Relaxed structures from a DFT study of the aqueous cleavage of the Si-Si bond of SiH(OH)-SiH2 in the ring SiH(OH)(SiH2)5 (a cluster model of amorphous silicon) by F⁻; 3 further explicit waters

They can include metastable forms and fragments. Learned potentials proposed many of the starting structures.

The reactants' complex (1 F, 18 H, 4 O and 6 Si atoms, charge -1, singlet), relaxed in B3LYP-D4 in a continuum of water:
29
pbc="F F F"
O -2.154 0.558 -0.937
Si -1.098 -0.278 -1.901
Si -0.834 -2.496 -1.145
Si 0.406 -2.637 0.845
Si 2.515 -1.667 0.507
Si 2.236 0.599 -0.038
Si 1.016 0.754 -2.038
F -1.318 2.416 0.485
O 0.433 4.279 -0.011
O -3.143 -0.65 1.412
O -1.128 0.938 2.622
H -1.805 1.342 -0.381
H -1.675 -0.341 -3.277
H -0.083 -3.246 -2.194
H -2.16 -3.158 -0.983
H 0.548 -4.06 1.265
H -0.284 -1.907 1.941
H 3.197 -2.359 -0.622
H 3.369 -1.82 1.718
H 3.56 1.268 -0.19
H 1.513 1.272 1.073
H 1.787 0.019 -3.083
H 0.894 2.17 -2.482
H 1.267 3.981 0.38
H -2.473 -0.191 1.965
H -2.931 -0.315 0.515
H -0.214 3.547 0.182
H -1.147 1.535 1.824
H -0.295 0.449 2.545

The products' complex (1 F, 18 H, 4 O and 6 Si atoms, charge -1, singlet), relaxed in B3LYP-D4 in a continuum of water:
29
pbc="F F F"
O 0.433 -0.4 1.615
Si -0.754 -1.404 1.92
Si -1.691 -2.411 -0.006
Si -0.181 -2.311 -1.803
Si -0.353 -0.284 -2.975
Si -0.143 1.639 -1.644
Si -2.046 1.968 -0.312
F -0.218 -2.696 2.808
O 2.805 -0.714 0.559
O 0.723 2.08 2.383
O 3.325 1.944 1.315
H -2.308 0.814 0.581
H -1.811 -0.829 2.805
H -2.052 -3.836 0.254
H -2.946 -1.721 -0.421
H 1.214 -2.476 -1.31
H -0.438 -3.417 -2.77
H -1.69 -0.241 -3.633
H 0.673 -0.246 -4.056
H 1.089 1.572 -0.818
H -0.02 2.82 -2.546
H -3.228 2.139 -1.199
H -1.913 3.191 0.524
H 2.697 -0.86 -0.392
H 0.559 1.116 2.133
H 0.712 2.095 3.351
H 1.867 -0.654 0.923
H 2.447 2.101 1.729
H 3.246 1.021 0.984

An intermediate (1 F, 18 H, 4 O and 6 Si atoms, charge -1, singlet), relaxed in B3LYP-D4 in a continuum of water:
29
pbc="F F F"
O -0.111 0.33 -2.695
Si -0.637 -0.192 -1.054
Si -0.368 -2.518 -1.298
Si 1.369 -3.22 0.12
Si 1.062 -2.351 2.279
Si 1.353 -0.014 2.277
Si 1.125 0.861 0.112
F -1.356 -0.644 0.67
O -2.247 1.661 1.638
O -2.05 3.628 -0.394
O -0.525 3.003 -2.701
H 0.79 0.075 -2.947
H -1.947 0.465 -1.282
H -0.04 -2.951 -2.69
H -1.595 -3.266 -0.895
H 1.491 -4.707 0.168
H 2.667 -2.699 -0.4
H -0.3 -2.705 2.766
H 2.033 -2.984 3.22
H 2.696 0.296 2.851
H 0.35 0.605 3.191
H 0.965 2.344 0.197
H 2.413 0.642 -0.617
H -1.943 0.77 1.339
H -1.67 1.882 2.384
H -1.496 3.331 -1.148
H -2.047 2.894 0.258
H -0.321 2.031 -2.754
H 0.338 3.431 -2.593

An intermediate (1 F, 18 H, 4 O and 6 Si atoms, charge -1, singlet), relaxed in B3LYP-D4 in a continuum of water:
29
pbc="F F F"
O -0.275 -0.275 1.92
Si -1.097 -1.693 1.98
Si -1.87 -2.355 -0.133
Si -0.056 -2.373 -1.638
Si -0.214 -0.65 -3.225
Si 0.153 1.449 -2.234
Si -1.249 1.703 -0.354
F -2.376 -1.508 2.986
O 2.366 -0.054 0.966
O 0.673 1.865 3.58
O 2.335 2.662 1.416
H -0.635 0.405 1.205
H -0.226 -2.687 2.646
H -2.442 -3.726 -0.006
H -2.955 -1.454 -0.603
H 1.207 -2.235 -0.858
H -0.01 -3.71 -2.299
H -1.583 -0.728 -3.813
H 0.74 -0.952 -4.334
H 1.6 1.435 -1.847
H 0.08 2.443 -3.357
H -2.585 1.673 -1.076
H -1.123 3.205 -0.154
H 2.343 -0.335 0.039
H 1.243 2.241 2.875
H 0.291 1.071 3.155
H 1.458 -0.227 1.299
H 2.392 1.715 1.139
H 1.812 3.092 0.723

A reactant or product on its own (12 H, 1 O and 6 Si atoms, singlet), relaxed in B3LYP-D4 in a continuum of water:
19
pbc="F F F"
O 2.483 -0.339 1.114
Si 2.031 -0.106 -0.483
Si 0.535 -1.789 -1.171
Si -1.268 -1.851 0.333
Si -2.353 0.231 0.339
Si -0.854 1.923 0.979
Si 0.951 1.977 -0.522
H 2.892 -1.185 1.354
H 3.239 -0.104 -1.359
H 1.214 -3.115 -1.232
H 0.03 -1.465 -2.534
H -2.225 -2.936 -0.023
H -0.749 -2.132 1.701
H -3.53 0.206 1.253
H -2.848 0.522 -1.035
H -1.545 3.243 1.021
H -0.342 1.631 2.346
H 1.898 3.077 -0.181
H 0.439 2.212 -1.9

A reactant or product on its own (1 F, 13 H, 1 O and 6 Si atoms, singlet), relaxed in B3LYP-D4 in a continuum of water:
21
pbc="F F F"
O 0.972 1.296 -2.727
Si 1.708 1.594 -1.288
F 2.35 0.199 -0.733
Si 0.221 2.41 0.337
Si -1.775 1.163 0.361
Si -1.609 -0.662 1.828
Si 0.334 -1.9 1.381
Si 0.369 -2.514 -0.885
H 0.113 0.844 -2.743
H 2.863 2.457 -1.614
H -0.061 3.828 -0.018
H 0.885 2.382 1.668
H -2.9 2.05 0.765
H -2.045 0.679 -1.021
H -2.807 -1.534 1.677
H -1.585 -0.148 3.226
H 0.375 -3.121 2.233
H 1.518 -1.066 1.715
H -0.047 -1.369 -1.735
H 1.717 -2.967 -1.317
H -0.596 -3.624 -1.108
